At the LAK ΔSCF on r²SCAN geometries level, a Zn atom (neighbours O at 1.92, 1.99 and 2.06 Å; H at 1.66 Å; nearest metal Zn at 3.21 Å; 1.66 Å from the defect) at an O vacancy holding one H (charge -1; as H on metal; the missing O was bonded to 1 In, 1 Ga and 2 Zn; nearest metals Zn at 1.9 Å, Ga at 1.9 Å, In at 2.3 Å, Zn at 2.4 Å and Ga at 3.5 Å) in a-InGaZnO4 at a low density of 5.53 g/cm³ (remark: not checked against measurements; a learned potential made the glass; it may ionize in a larger cell; metals trap two of the electrons, and in HSE06 such forms are almost never as stable as charge +1; without the cell's charged background, about 0.2 eV higher per unit of positive charge) shows a ΔBE(Zn 2p) relative to the Zn mean in the defect-free film of -0.12 eV.